Calculated properties

Calculations on substitutional tellurium on the iodine site (Te(I)) (3-fold site) in Cs₂Li₃I₅ (cesium lithium iodide) (No. 12) (doped with 6.67% tellurium) with r2SCAN yield a net magnetic moment of the simulation cell (spin only) of 1 Bohr magnetons and a largest single-site spin moment (m_max) of 0.508 Bohr magnetons.
Calculations on Zr₃S₂Se₃Te (No. 8) with MS-B86bl (remark: doubtful: it includes the strain energy of another functional's geometry) yield an E_f of -1.33 eV/atom.
Calculations on a neutral O vacancy in Sr3InO (Pm-3m) (40-atom cell) with SG4 yield an average DOS within approximately ±0.4 eV of the Fermi level of 0.685 states/eV per atom.
Calculations on V₂W₂CN₃ (No. 42) with HSE06 yield an average DOS within approximately ±0.4 eV of the Fermi level of 0.206 states/eV per atom.
With r2SCAN, we obtain for the Co-Pt compound CoPt₂ (No. 141) an atomic volume of 14.2 Å^3/atom.
Calculations on substitutional rhodium on the aluminum site (Rh(Al)) in sodalite-type Ca₄Al₆O₁₃ (1 out of 12) with PET-OMat-S (machine-learned potential) yield a ΔE_sub of 8.36 eV.
Calculations on a neutral Te-on-Mn antisite in MnTe2 (Cmcm) (24-atom cell) with rVV10 yield an average DOS within approximately ±0.4 eV of the Fermi level of 0.407 states/eV per atom, a DOS spin polarization near EF of 6.77 %, a net magnetic moment of the simulation cell (spin only) of 3.263 Bohr magnetons and a largest single-site spin moment (m_max) of 3.220 Bohr magnetons.
Calculations on a neutral lanthanum vacancy defect (v(La)) in LaPtAs (lanthanum platinum arsenide) (No. 194) (cell size N_atoms = 24) with r2SCAN+SOC yield an average DOS within approximately ±0.4 eV of the Fermi level of 0.390 states/eV per atom.
Calculations on the Pt-Co-Ni-Al compound Pt₂Co₃Ni₂Al₇ (No. 10) with HSE06 yield an average DOS within approximately ±0.4 eV of the Fermi level of 0.178 states/eV per atom, a DOS spin polarization near EF of 14.69 % and a largest single-site spin moment (m_max) of 1.477 Bohr magnetons.
Calculations on a (100) slab of Mg-Sc-Zr compound MgScZr (thickness ≈ 8 Å) with PBEsol yield a lattice parameter a of 3.205 Å, a b lattice parameter of 13.20 Å, an average nearest-neighbor distance of 3.034 Å and a vertical distance between the top and bottom atoms of 6.494 Å.
With r2SCAN, we obtain for neutral antisite aluminum on the gallium sublattice (Al(Ga)) (site 3 of 4) in Ga₂AlN₂As (No. 6) (cell size N_atoms = 24) an average DOS within approximately ±0.4 eV of the Fermi level of 0.065 states/eV per atom.
Calculations on the (100) surface of TiSiC2 (P-4m2) (4.8 Å film) with MS-PBEl (remark: doubtful: it includes the strain energy of another functional's geometry) yield a surface energy of 2.07 J m-2.